DFT results

Ti2RuNi2Al5 in P4/mmm, (101)-oriented surface, film 11.4 angstroms in thickness | DFT-HSE06 | work function φ 3.86 eV
Ta3WC3 in R3m, (11-20)-oriented surface, film 7.7 angstroms in thickness | v2-sregTM | electronic density of states near the Fermi level (within about 0.2 eV) 0.562 states/eV per atom
NaO in P6_3/mmc, sulfur-for-oxygen substitution (S_O), 1 of 16 replaced | BLYP+D3(BJ) (remark: doubtful: it includes the strain energy of another functional's geometry) | energy of substitution 0.94 eV
CaCu2As2 in P-3m1 | DFT-PBEsol | electronic density of states near the Fermi level (within about 0.2 eV) 0.712 states/eV per atom
CaPt2GaSi in P4/nmm | DFT-r2SCAN | lattice constant a 4.162 Å | c 10.36 Å | D_calc 9.771 g/cc | mean nearest-neighbour (NN) spacing 2.578 Å | minimum distance between any two atoms 2.360 Å
Ba4As in I4/m, europium-for-barium substitution (Eu_Ba), 1 of 20 replaced | DFT-HSE06 | electron spin polarization in an energy window around E_F 0.95 % | M_tot per cell 7.195 Bohr magnetons | largest atomic spin magnetic moment 7.054 Bohr magnetons
W3MoS2Se4Te2 in P3m1, Br substituting for Se (site 3 of 4), 1 in 12 | DFT (LDA) | computed electronic gap between occupied and empty levels 0.000 eV
Sc2FePt in P4/mmm | r2SCAN+rVV10 (remark: doubtful) | average Fermi velocity 7.057 10⁵ m/s
SrZnSb2 in P4/nmm, neutral antisite antimony on the zinc sublattice (Sb_Zn), supercell of 32 atoms | DFT-r2SCAN (remark: doubtful) | electronic density of states near the Fermi level (within about 0.4 eV) 0.232 states/eV per atom
In6P5As in C2, (100) surface, 18.8 Å film | r2SCAN+D3(BJ)-ATM | computed lowest direct band-gap energy E_dir 1.206 eV
PtSSe in Pm, 2D slab, 1 monolayer | DFT-PBEsol | E_vac − E_CBM 4.42 eV
LaPd2GeSb in P4/nmm, (110)-oriented surface, film 4.5 angstroms in thickness | mBEEF | electronic density of states near the Fermi level (within about 0.2 eV) 0.652 states/eV per atom
YbAu2Si2 in I4/mmm, (100)-oriented surface, film 4.3 angstroms in thickness | SG4 (remark: doubtful) | electronic density of states near the Fermi level (within about 0.2 eV) 0.544 states/eV per atom
La2OSe2 in Cmc2_1, (110)-oriented surface, film 12.0 angstroms in thickness | HISS | E_vac − E_VBM 5.72 eV
TiTaMo2 in P4mm, (110) surface, 6.7 Å film | mBEEF (remark: doubtful: it includes the strain energy of another functional's geometry) | specific surface energy 2.61 J m-2
Hf3CoGa3 in C2/m, (001)-oriented surface, film 12.4 angstroms in thickness | DFT-PBEsol | specific surface energy 2.17 J m-2
In3Se2S2 in C2/m | DFT-HSE06 | electronic density of states near the Fermi level (within about 0.2 eV) 0.167 states/eV per atom
Nb4VIr5 in P4/mmm | r2SCAN+SOC | mean atomic volume 15.4 Å^3/atom
CsHO in Pnma, (010)-oriented surface, film 8.6 angstroms in thickness | SevenNet-l3i5 (machine-learned potential) | specific surface energy 0.23 J m-2
NaP4N7 in C2/c, tin-for-phosphorus substitution (Sn_P) (site 1 of 2), 1 of 16 replaced | DFT-PBEsol | M_tot per cell 1 Bohr magnetons | largest atomic spin magnetic moment 0.375 Bohr magnetons
MnCo5Ga2 in I4/mmm | DFT-r2SCAN | electronic density of states near the Fermi level (within about 0.2 eV) 0.321 states/eV per atom | electron spin polarization in an energy window around E_F 23.13 % | Voigt–Reuss–Hill shear modulus 95.81 GPa | VRH-averaged elastic modulus E 245.9 GPa | C11 344.9 GPa | C12 74.92 GPa
Hf5TiN6 in R32 | HISS | electronic density of states near the Fermi level (within about 0.4 eV) 0.211 states/eV per atom
Ag2SiS3 in Cc | evGW@r2SCAN | computed largest eigenvalue gap in the neighborhood of the Fermi level 2.530 eV | computed electronic gap between occupied and empty levels 2.530 eV
Y3Ru2Ge4 in C2/m, (010)-oriented surface, film 6.4 angstroms in thickness | DFT-PBEsol | computed energy band gap 0.00 eV
Zr2ScPt3Zn3 in Amm2 | PET-OMAD-S (machine-learned potential) | Voigt–Reuss–Hill shear modulus 48.39 GPa | VRH-averaged elastic modulus E 130.2 GPa | frequency of the highest optical mode at Γ in the computed cell 229.3 1/cm | mixing enthalpy with respect to P-62m ScPtZn and P-62m ZrPtZn 1.787 meV per atom | ν (Hill average) 0.346 | polycrystalline longitudinal elastic wave velocity v_l 4.318 km/s
NbPo2H in R3m, sheet, 3 layers | rev-vdW-DF2 | E_vac − E_VBM 4.37 eV
BaMg8Al4 in I4/mmm | DFT-HSE06 | electronic density of states near the Fermi level (within about 0.4 eV) 0.336 states/eV per atom
Ti4O7 in P-1, niobium-for-titanium substitution (Nb_Ti) (site 4 of 4), 1 of 16 replaced | DFT-r2SCAN | electronic density of states near the Fermi level (within about 0.4 eV) 0.469 states/eV per atom | electron spin polarization in an energy window around E_F 23.73 % | M_tot per cell 3.148 Bohr magnetons | largest atomic spin magnetic moment 0.422 Bohr magnetons
V4Au2CN in P-3m1 | DFT-PBEsol | electronic density of states near the Fermi level (within about 0.2 eV) 0.601 states/eV per atom | Voigt–Reuss–Hill shear modulus 99.16 GPa | VRH-averaged elastic modulus E 258.6 GPa | C11 368.8 GPa | C12 140.3 GPa | C13 148.5 GPa
TaIr3 in R-3m, niobium-for-tantalum substitution (Nb_Ta) (site 1 of 2), 1 of 12 replaced | DFT (LDA) (remark: doubtful: it includes the strain energy of another functional's geometry) | energy of substitution 0.34 eV
Sc3Hf3MnTe2 in P-62m | PBEsol+DMFT | largest local d moment surviving at long times in the paramagnet 0.619 Bohr magnetons | maximum instantaneous local moment of a d shell 2.014 Bohr magnetons | mass enhancement m*/m 1.172
HgZn4Se3STe in Pm | Stillinger-Weber (force field) | incompressibility 74 GPa